First-principles data

According to r²SCAN, boralsilite (Al16Si2B6O37) has a calculated band gap of 5.10 eV.
At the HSE level, K2Mg3SiAs4 [C222] shows a calculated band gap of 1.59 eV.
According to HSE, CaZn2Bi2 [P-3m1] has a calculated band gap of 0.00 eV.
At the r²SCAN level, Tl3HgSr4 [I4/mmm, no. 139] shows a calculated band gap of 0.00 eV.